| Crystal | Symmetry | Functional | Remark | Heat of formation [eV atom⁻¹] |
|---|---|---|---|---|
| Sc3HfSn2C2 | P3m1 | r2SCAN meta-GGA | - | -0.86 |
| trigonal Ge3S4Se2 | #156 | rSCAN | doubtful: it includes the strain energy of another functional's geometry | -0.21 |
| orthorhombic Al3As2InP2 | #25 | DFT (PBEsol) | - | -0.41 |
| B2PN | I-42d | RPA@r²SCAN | - | -0.49 |
| tetragonal AlInIr6V4 | #139 | AM05 | - | -0.47 |
| monoclinic Ba3O6Rh | #12 | optB86b-vdW | not the ground state; doubtful: it includes the strain energy of another functional's geometry | -2.14 |
| orthorhombic PdSb2Sn | #65 | r2SCAN meta-GGA | - | -0.13 |
| ZrWS4 | P2/m | rVV10 | - | -1.09 |
| cubic Ce6Ga2NO | #225 | r2SCAN meta-GGA | doubtful | -1.22 |
| Zr4B2TeSe | P-6m2 | DFT (PBEsol) | - | -1.01 |
| ZrZnInAl | Pmmm | DFT-LDA | - | -0.41 |
| tetragonal Ba2CInSr | #123 | HSE06 hybrid DFT | doubtful: it includes the strain energy of another functional's geometry | 0.29 |
| Mg4SiGeO8 | P3m1 | r²SCAN+D3(BJ) | - | -2.80 |
| tetragonal AuCa3Ir2 | #123 | vdW-DF | doubtful: it includes the strain energy of another functional's geometry | -0.50 |
| tetragonal Ga3LaMg4 | #123 | r²SCAN+SOC | - | -0.39 |
| tetragonal CdKNaSe2 | #119 | r2SCAN meta-GGA | - | -1.09 |
| orthorhombic CoLa2RhSi6 | #38 | DFT-LDA | doubtful: it includes the strain energy of another functional's geometry | -0.83 |
| orthorhombic AlNiZn | #74 | PET-OMat-S (machine-learned potential) | - | -0.33 |
| cubic GaIrLiNb | #216 | r2SCAN meta-GGA | - | -0.70 |
| rhombohedral ClCs2F | #166 | PBEsol+D3 | - | -2.40 |
| rhombohedral AlNTi2 | #166 | HSE06 hybrid DFT | doubtful: it includes the strain energy of another functional's geometry | -1.20 |
| monoclinic As5GeTa3 | #5 | r2SCAN meta-GGA | - | -0.08 |
| Sc3GaO | P63/mmc | r²SCAN+D3(BJ) | - | -1.65 |
| rhombohedral B2In3NP4 | #160 | PET-MAD-S 1.6 (machine-learned potential) | - | 0.03 |
| rhombohedral Se3Sn2 | #166 | r²SCAN+rVV10 | - | -0.43 |
| monoclinic Br5Cd2ClSr | #8 | DFT (PBEsol) | - | -1.43 |
| trigonal Ge2Ir2MgY | #164 | r2SCAN meta-GGA | - | -0.71 |
| tetragonal Ag2Si2Y | #139 | BEEF-vdW | - | -0.33 |
| monoclinic BiLi2Te4Y | #10 | SCAN | doubtful: it includes the strain energy of another functional's geometry | -0.99 |
| trigonal CuGa3Sc2 | #156 | DFT (PBEsol) | - | -0.61 |
| monoclinic AgAsAuCs4P | #8 | r²SCAN+D4 | doubtful: it includes the strain energy of another functional's geometry | -0.50 |
| Sc6BiSbPS3 | C2 | PET-OMAD-S (machine-learned potential) | - | -1.52 |